a (100)-oriented BaIr2Sn2 surface (No. 129) (film 9.1 angstroms in thickness) was studied in rev-vdW-DF2 (remark: doubtful: it includes the strain energy of another functional's geometry), where its surface energy equals 1.00 J/m2.
Within MACE-MPA-0 (machine-learned potential), a (10-10)-oriented La3CoGa3Ge2 surface (No. 189) (film 18.6 angstroms in thickness) is found to have a surface energy of 0.76 J/m2.
Within r2SCAN+SOC, the (100) surface of Ru3Rh (Imm2) (5.4 Å film) (remark: doubtful: it includes the strain energy of another functional's geometry) is found to have a surface energy of 3.34 J/m2.
Within BEEF-vdW, the (110) surface of Au3AgCu2 (P4/mmm) (8.0 Å film) (remark: doubtful: it includes the strain energy of another functional's geometry) is found to have a surface energy of 0.94 J/m2.
a (110)-oriented YPd2Sn surface (No. 225) (film 7.1 angstroms in thickness) was studied in HISS (remark: doubtful: it includes the strain energy of another functional's geometry), where its surface energy equals 1.12 J/m2.
Within r2SCAN+D3(BJ), a (100)-oriented CsKS surface (No. 129) (film 7.6 angstroms in thickness) is found to have a surface energy of 0.38 J/m2.
a (111)-oriented Mg6Si2N surface (No. 225) (film 9.8 angstroms in thickness) was studied in DFT (r2SCAN), where its surface energy equals 0.79 J/m2.
Within DFT-PBEsol, a (100)-oriented α-tellurium dioxide surface (No. 92) (film 9.7 angstroms in thickness) is found to have a surface energy of 0.47 J/m2.